Calculated properties

At the LAK on r²SCAN geometries level, an O atom (bonded to 2 In and 1 Ga; 2.75 Å from the defect) at interstitial H (charge +1; as a hydroxyl; nearest metals Ga at 2.4 Å, In at 2.6 Å, In at 2.7 Å, Zn at 2.8 Å and In at 3.0 Å) in amorphous In-Ga-Zn oxide (In:Ga:Zn = 3:1:1) (remark: such values missed their lab check; a learned potential made the glass) shows a C_Q(¹⁷O) of 5.34 MHz.
According to rev-vdW-DF2, a single Ge-for-Ti substitution 5.1 Å under the mixed Si–Ti termination of Ti₅Si₃(0001) (Ge displaced from the lattice site after relaxation) (remark: this method missed its lab check on pure metals) has a substitution energy of Ge for Ti relative to bulk Ge and bulk Ti of 2.28 eV.
At the HSE06 ΔSCF level, an In atom (bonded to 5 O at 2.09 to 2.17 Å; 2.3 Å from the defect's centre; 1.8 Å into the amorphous In3GaZn2O8 from the interface) at an O vacancy (charge +2; 0.4 Å into the amorphous HfO2 from the interface) in a stack of amorphous HfO2 on amorphous In3GaZn2O8 (remark: atoms' shifts narrowly missed their lab check; one small model of the interface; includes a wider rearrangement of the stack; atoms move off their sites) shows a ΔE_B(In 3d) relative to the same atom in the defect-free system of 0.47 eV.
According to B3LYP-D4/C-PCM, the second saddle point on the path by which water cleaves the Si–O bond of the SiO₂ model compound Si(OSiH₃)(OH)₂-OSiH₃ in aqueous solution (2 further explicit waters, in pure water, associative path; at this point: H transfer) has a distance between the central Si and the leaving O of 1.754 Å and an imaginary frequency (absolute value) of 476 1/cm.
At the rev-vdW-DF2 level, Ir(acac)(CO)₂* = Ir(CO)₂* + acac* on Ir(211) (Al precoverage 4.4 nm⁻²) (1.82 nm² cell, acac: acetylacetonate) (remark: this method missed its lab check on clean surfaces' barriers; no saddle, as the path falls straight to the products) shows an apparent barrier along the proposed path, referenced to the gas-phase reactant of -3.80 eV.
According to HSE06 (relaxed in HSE06), Cl on O's site in amorphous In-Zn oxide (In:Zn = 2:1) (mean over sites) (remark: a learned potential made the glass; not checked against measurements; only 4 of 8 sites gave a value; a lower hop is often missed; one hop doesn't show how mobile it is; the sites that gave a value needn't be typical) has a minimum hopping barrier E_b of Cl in charge state +1 of 1.57 eV.
According to DFT (r2SCAN), a defect pair of substitutional lanthanum on the zirconium site and the fluorine interstitial in monoclinic ZrO₂ (space group P2₁/c) (net charge -2 e) (remark: such values missed their lab check, which had only other elements) has a defect-induced change in the 3d binding energy of one zirconium atom 2.8 Å from the center of the defect (initial-state model, relative to the perfect crystal) of -0.32 eV and a defect-induced change in the 3d binding energy of one zirconium atom 3.2 Å from the center of the defect (initial-state model, relative to the perfect crystal) of -0.14 eV.
At the ωB97X-D3(BJ) level, the reactant complex of the gas-phase reaction HfCp2Cl2 + Si(OSiH3)3 → HfCp2Cl + SiCl(OSiH3)3 (doublet; second reactant: a molecular model of an E′ centre, which is a threefold Si with an unpaired electron; surface modeled: silica) shows a ΔS(298 K, 1 bar) relative to separated reactants of -237.6 J/(mol K), a r(Hf–Si) for the extra bond linking the two reactants of 3.02 Å, a Mayer bond order of the extra hafnium–silicon bond connecting the two reactant fragments of 0.40, a Σq_Hirshfeld (atoms of reactant 1) of 0.17 e and a net spin population on the first reactant fragment of 0.48.
At the DFT (r2SCAN) level, a Zn atom (bonded to 4 O; 3.97 Å from the defect) at an O vacancy holding one H (charge -1; as H on metal; the missing O was bonded to 1 Ga and 2 Zn; nearest metals Zn at 1.4 Å, Ga at 1.6 Å, Zn at 2.3 Å, Zn at 3.2 Å and Zn at 3.3 Å) in amorphous Ga-Zn-O with Ga:Zn = 1:2 (remark: such values missed their lab check; a learned potential made the glass; metals trap two of the electrons, and in HSE06 such forms are almost never as stable as charge +1) shows a C_Q(⁶⁷Zn) of 21.4 MHz and a quadrupolar asymmetry parameter η_Q of 0.29.
According to hybrid DFT (HSE06), interstitial H in the near-interface region of the Al₂O₃/In-terminated InP(001) system (1.5 Å into the InP from interface 2, the lower cation-terminated (001) face of InP against Al2O3, bonded to 1 P at charge +1, bonded to 2 In at charge -1) (remark: one site in one model) has a spin-only total magnetic moment of the supercell, charge state +1 of 0.00 Bohr magnetons, a shortest interatomic distance from the H atom to a bonded neighbour, P, charge state +1 of 1.417 Å and a q_IAO(H), charge state +1 of 0.00 e.
According to HSE06 on r²SCAN geometries, an In atom (bonded to 4 O; 2.97 Å from the defect) at an O vacancy (charge +2; the missing O was bonded to 2 In and 1 Ga; nearest metals Ga at 2.0 Å, In at 2.5 Å, In at 3.0 Å, In at 3.2 Å and Ga at 3.4 Å) in amorphous In-Ga-O with In:Ga = 3:1 (remark: such values missed their lab check, which had only other elements; a learned potential made the glass; includes a lasting rearrangement of the glass) has a C_Q(¹¹⁵In) of -259 MHz.
At the DFT (r2SCAN) level, a defect pair of substitutional aluminum on the scandium site and a scandium monovacancy in cubic Sc₂O₃ (charge 0, C1 symmetry, local vibrational mode: the highest of 2 found about its light atoms, mainly a stretch of O-O) (remark: its lab check passed, but had no case like this) shows an isotopic shift in harmonic frequency when the defect's ¹⁶O is replaced by ¹⁸O of -32.5 1/cm and a harmonic mode shift Δν upon ¹⁸O labeling of one ¹⁶O site 1.33 Å away from the defect O of -32.3 1/cm.
According to r²SCAN-D4 on a saddle from the learned potential OrbMol-v2, the ligand redistribution Ta(CH₃)₃Br₂(g) + Al(CH₃)₃(g) → Ta(CH₃)₄Br(g) + Al(CH₃)₂Br(g) (remark: not checked against measurements; DFT didn't confirm this saddle) has a saddle-point electronic energy on the singlet PES relative to the reactant asymptote of -30.1 kJ mol⁻¹.
At the transition-state theory with Eckart tunneling on r²SCAN-D4//ωB97X-D3(BJ) level, the gas-phase protolysis TiCl3F + HCl → TiCl4 + HF (remark: the same calculation in ωB97M-V missed its lab check on rates) shows a decadic logarithm of the reaction rate constant in cm³ per molecule per second at 100 °C in the high-pressure limit of -19.8, a decadic logarithm of the reaction rate constant in cm³ per molecule per second at 200 °C in the high-pressure limit of -18.4, a decadic logarithm of the reaction rate constant in cm³ per molecule per second at 300 °C in the high-pressure limit of -17.5 and a decadic logarithm of the reaction rate constant in cm³ per molecule per second at 400 °C in the high-pressure limit of -16.8.
According to r²SCAN molecular dynamics, the recoil ejection of HfF5 from the surface of reconstructed m-HfO₂(001) (initially bare) with 8.5 per nm² of O→2 F substitutions (outward normal kick, whole HfF₅ moiety with shared ligands, anchored by 1 Hf-O, 1 Hf-F and 5 F-Hf bonds, Hf 1.57 Å below the highest atom, 1.06 nm² cell, 0 K) (remark: not checked against measurements) has an estimated outward kinetic energy of the ejected HfF₄ after a recoil of 9.811 eV of 0.60 eV, an estimated outward kinetic energy of the ejected HfF₄ after a recoil of 11.52 eV of 2.01 eV, an estimated outward kinetic energy of the ejected HfF₄ after a recoil of 14.27 eV of 4.15 eV, an estimated outward kinetic energy of the ejected HfF₄ after a recoil of 15.88 eV of 4.79 eV, an estimated outward kinetic energy of the ejected HfF₄ after a recoil of 16.75 eV of 5.27 eV and an estimated outward kinetic energy of the ejected HfF₄ after a recoil of 17.67 eV of 5.13 eV.
According to optB88-vdW//rev-vdW-DF2, the reaction SiH3CH3* → SiH2CH3* + H* on Ru/Si-terminated CsCl-type RuSi(110) precovered with 6.2 CO per nm² (0.97 nm² cell) (remark: the same calculation in rev-vdW-DF2 missed its lab check on clean surfaces' barriers; it may split as it lands) has an activation energy from the adsorbed reactant of 0.66 eV.
According to HSE06 ΔSCF on r²SCAN+rVV10 geometries, a C atom (in C5H13AlO; bonded to H, O and 2 C) of reacted AlMe2(OiPr) (turned into C5H14AlO2 (with OH from the slab, on Si)) on (100) surface of Si₀.₅Ge₀.₅ with each dimer capped by OH at silicon and H at germanium, the groups alternating sides along the row (adsorbate coverage of 0.82 per nm²) (remark: not checked against measurements; one random arrangement of the alloy; other products may be lower; less sure, as electrons probably drifted into a level that the hole pulls down) has a carbon 1s core-electron binding energy shift (ΔCEBE) relative to C bonded to H, O and 2 C in gaseous (CH3)2AlOCH(CH3)2 of -0.81 eV.
According to DFT (r2SCAN), a defect pair of substitutional boron on the carbon site and the fluorine interstitial in 4H-SiC (4H structure, charge state +2, at the carbon site coordinated by 4 silicon atoms at 1.89 Å) (remark: such values missed their lab check; the frozen core may make Si's shifts 10 to 20% too large) has a defect-induced change in the 2p binding energy of one silicon atom 2.2 Å from the center of the defect (initial-state model, relative to the perfect crystal) of 1.86 eV, an initial-state chemical shift of the Si 2p binding energy with respect to the defect-free host, averaged over 2 atoms located 2.3 Å from the center of the defect of 0.12 eV, a defect-induced change in the 2p binding energy of one silicon atom 2.5 Å from the center of the defect (initial-state model, relative to the perfect crystal) of 1.82 eV, an initial-state chemical shift of the Si 2p binding energy with respect to the defect-free host, averaged over 2 atoms located 3.4 Å from the center of the defect of 0.80 eV and a defect-induced change in the 2p binding energy of one silicon atom 4.8 Å from the center of the defect (initial-state model, relative to the perfect crystal) of 1.00 eV.
According to HSEsol, a defect pair of substitutional lithium on the magnesium site and substitutional lithium on the magnesium site in periclase (MgO) (most favourable atomic arrangement for each defect charge) (remark: the pair may not be bound; not checked against measurements) has a lowest of the three principal elastic dipole components, charge -2, Fermi level pinned to the VBM (positive = lattice dilation) of 2.0 eV, an intermediate principal value of the elastic dipole tensor (positive = expansive) for charge state -2, Fermi level at the VBM of 2.3 eV and a most positive principal value of the elastic dipole tensor for charge state -2, Fermi level pinned at the VBM (positive for an expansive defect) of 2.3 eV.
At the DFT (PBEsol) level, diffusion of the pair of substitutional P and a vacancy on Si sites along the (113) twin boundary in C54 TiSi2 (axes ordered a < b < c) (remark: not checked against measurements) shows a migration barrier along [11̄0] of 1.39 eV, a lowest-direction migration energy relative to bulk of 0.72 eV and a migration barrier in the easiest direction minus the bulk's, plus the segregation energy of -1.21 eV.
According to hybrid DFT (HSE06), a defect pair of substitutional hafnium on the gallium site and a native oxygen interstitial in beta-Ga₂O₃ (charge 0, spin 1/2, on the Ga site with 6 O at a mean 2.00 Å, about C1 symmetry, nucleus: O with 1 Ga at 2.00 Å, 2 O at 2.05 to 2.20 Å and 1 Hf at 2.08 Å, part of the defect and with the most spin) (remark: this charge is never the stable one) has a p-orbital spin population in the atom's PAW sphere of 0.563 electrons.
At the r²SCAN ΔSCF level, a defect pair of substitutional tellurium on the arsenic site and a gallium monovacancy in CuAu-I ordered InGaAs₂ (In and Ga in alternate (001) planes (the real alloy is mostly random), charge -2, atom: Te with 1 Ga at 2.65 Å and 2 In at 2.80 Å, part of the defect) (remark: such values missed their lab check, which had only other elements; one k-point can split like atoms by about 0.3 eV) shows a Te 3d core-level binding energy shift relative to substitutional Te on the As site in charge state +1 of -1.06 eV, an initial-state contribution to the Te 3d core-level shift relative to substitutional Te on the As site in charge state +1 of -1.08 eV and a Te 3d XPS shift due to final-state effects (referenced to tellurium substituting for arsenic in the +1 charge state) of 0.02 eV.
At the DFT (r2SCAN) level, an O atom (bonded to 3 Ga; 2.73 Å from the defect) at an O vacancy holding one H (charge +1; as H on metal; the missing O was bonded to 2 Ga and 1 Zn; nearest metals Ga at 1.7 Å, Zn at 2.0 Å, Ga at 2.5 Å, Ga at 2.8 Å and Ga at 3.2 Å) in amorphous Ga-Zn-O with Ga:Zn = 5:1 (remark: not checked against measurements; a learned potential made the glass; without the cell's charged background, about 0.2 eV higher per unit of positive charge; with the core hole its sign may differ) shows an O 1s XPS binding energy shift (initial-state approximation) referenced to the mean of all O sites in the defect-free film of 0.30 eV and an O 1s binding energy shift in the initial-state approximation, relative to the same atom without the defect of 0.07 eV.
According to HSE06-D3(BJ)//r²SCAN+rVV10, the ligand transfer Cl* + CH3COOH → CH3COO* + HCl, which hands CH3COO to a top Cu atom (originally bonded to 3 Cl) on CuCl(110) (lateral cell area of 1.60 nm²) (remark: not checked against measurements; the whole slab distorted, so it may not be the real surface) has a pre-reaction adsorption energy, negative for a bound state of -0.72 eV and an overall reaction energy for the lowest-energy surface structure found, separated reactants to separated products of 0.79 eV.